Calculated properties

wurtzite GaN alloyed with Gd at 33.3% of the cation sites, (0001) film at +2% biaxial strain, one quasi-random Ga32Gd16N48 cell
functional: DFT-LDA
remark: the same calculation in r2SCAN+rVV10 missed its lab check
high-frequency relative permittivity ε∞ perpendicular to c: 6.85
out-of-plane optical dielectric constant (parallel to c): 6.83

wurtzite Al0.75Sc0.25N with hafnium substituted on 6.25% of cation sites and a compensating cation-vacancy concentration of 2.08% of cation sites, (0001) film at 0% biaxial strain, one quasi-random Al32Sc12Hf3N48 cell
functional: r2SCAN meta-GGA
remark: the same calculation in r2SCAN+rVV10 missed its lab check
high-frequency relative permittivity ε∞ perpendicular to c: 4.96
out-of-plane optical dielectric constant (parallel to c): 5.26

wurtzite AlN alloyed with Nd at 16.7% of the cation sites, stress-free, one quasi-random Al40Nd8N48 cell
functional: r2SCAN meta-GGA
remark: the same calculation in r2SCAN+rVV10 missed its lab check
high-frequency relative permittivity ε∞ perpendicular to c: 5.00
out-of-plane optical dielectric constant (parallel to c): 5.10

Ca-Hf co-doped wurtzite AlN with 8.33% Ca and 8.33% Hf on the cation sites, (0001) film at -2% biaxial strain, one quasi-random Al40Ca4Hf4N48 cell
functional: GGA-PBEsol
remark: the same calculation in r2SCAN+rVV10 missed its lab check
high-frequency relative permittivity ε∞ perpendicular to c: 5.00
out-of-plane optical dielectric constant (parallel to c): 5.28

wurtzite AlN with silicon substituted on 12.5% of cation sites and a compensating cation-vacancy concentration of 4.17% of cation sites, stress-free, one quasi-random Al40Si6N48 cell
functional: r2SCAN meta-GGA
remark: the same calculation in r2SCAN+rVV10 missed its lab check
high-frequency relative permittivity ε∞ perpendicular to c: 4.18
out-of-plane optical dielectric constant (parallel to c): 4.37

AlN (wurtzite), stress-free
functional: r2SCAN meta-GGA
remark: the same calculation in r2SCAN+rVV10 missed its lab check
high-frequency relative permittivity ε∞ perpendicular to c: 4.17
out-of-plane optical dielectric constant (parallel to c): 4.37

wurtzite AlN alloyed with Dy at 4.17% of the cation sites, stress-free, one quasi-random Al46Dy2N48 cell
functional: GGA-PBEsol
remark: the same calculation in r2SCAN+rVV10 missed its lab check
high-frequency relative permittivity ε∞ perpendicular to c: 4.71
out-of-plane optical dielectric constant (parallel to c): 4.92

Ca-Sn co-doped wurtzite AlN with 16.7% Ca and 16.7% Sn on the cation sites, stress-free, one quasi-random Al32Ca8Sn8N48 cell
functional: r2SCAN+rVV10
remark: this method missed its lab check
high-frequency relative permittivity ε∞ perpendicular to c: 4.95
out-of-plane optical dielectric constant (parallel to c): 5.12

Zn-Hf co-doped wurtzite GaN with 4.17% Zn and 4.17% Hf on the cation sites, stress-free, one quasi-random Ga44Zn2Hf2N48 cell
functional: r2SCAN+rVV10
remark: this method missed its lab check
high-frequency relative permittivity ε∞ perpendicular to c: 5.50
out-of-plane optical dielectric constant (parallel to c): 5.69

Zn-Zr co-doped wurtzite AlN with 25% Zn and 25% Zr on the cation sites, stress-free, one quasi-random Al24Zn12Zr12N48 cell
functional: HSE06 hybrid DFT
remark: the same calculation in r2SCAN+rVV10 missed its lab check
high-frequency relative permittivity ε∞ perpendicular to c: 5.34
out-of-plane optical dielectric constant (parallel to c): 5.52

wurtzite GaN carrying Mg on the cation sublattice at 8.33% site occupancy and O on the anion sublattice at 8.33% site occupancy, stress-free, one quasi-random Ga44Mg4N44O4 cell
functional: GGA-PBEsol
remark: the same calculation in r2SCAN+rVV10 missed its lab check
high-frequency relative permittivity ε∞ perpendicular to c: 5.65
out-of-plane optical dielectric constant (parallel to c): 5.82

wurtzite GaN alloyed with Gd at 8.33% of the cation sites, (0001) film at +2% biaxial strain, one quasi-random Ga44Gd4N48 cell
functional: GGA-PBEsol
remark: the same calculation in r2SCAN+rVV10 missed its lab check
high-frequency relative permittivity ε∞ perpendicular to c: 6.34
out-of-plane optical dielectric constant (parallel to c): 6.39